{"formula": "orthorhombic In4AsN2Sb", "sg": "Pmm2", "xc": "DFT-PBE", "density [g/cm³]": 6.117, "mean distance to the nearest neighbour [Å]": 2.378, "lattice constant a [Å]": 3.924, "lattice constant b [Å]": 8.060, "lattice constant c [Å]": 5.871, "mean distance from As to its 4 nearest neighbours [Å]": 2.613}
{"formula": "cubic ordered Cr6Cd0.5Hg0.5Ge", "sg": "Fm-3", "xc": "DFT-PBEsol", "density [g/cm³]": 9.023, "mean distance to the nearest neighbour [Å]": 2.214, "lattice constant a [Å]": 9.270, "mean distance from Cd to its 12 nearest neighbours [Å]": 2.643, "mean distance from Hg to its 12 nearest neighbours [Å]": 2.646}